{"formula": "pair of bare Mo(110) and, as its reference, amorphous SiO2 with 4.1 OH/nm²", "case": "initial uptake of bis(ethylbenzene)molybdenum after the inhibitor pyridine (100 Pa; a full layer wherever it stays), p_precursor = 10 Pa", "xc": "transition-state theory on rev-vdW-DF2//r2SCAN+rVV10 (no better than guessing on published processes)", "remark": "this method missed its lab check on sticking probabilities; first steps on ideal surfaces, not a film's selectivity; one patch of a glass that a learned potential made; the limits are for a further step that takes 1 s or no time; the slab has a lower form; this approach missed its lab check on selectivity; uptake on Mo(110) may be too high; uptake on SiO2 is rough", "lower limit of log10 of the uptake-rate ratio Mo(110)/SiO2 at 150 °C": -12.5, "lower limit of log10 of the uptake-rate ratio Mo(110)/SiO2 at 250 °C": -10.1, "lower limit of log10 of the uptake-rate ratio Mo(110)/SiO2 at 350 °C": -8.5, "upper limit of log10 of the uptake rate on Mo(110) over that on SiO2 at 150 °C": -10.1, "upper limit of log10 of the uptake rate on Mo(110) over that on SiO2 at 250 °C": -5.6, "upper limit of log10 of the uptake rate on Mo(110) over that on SiO2 at 350 °C": -2.5}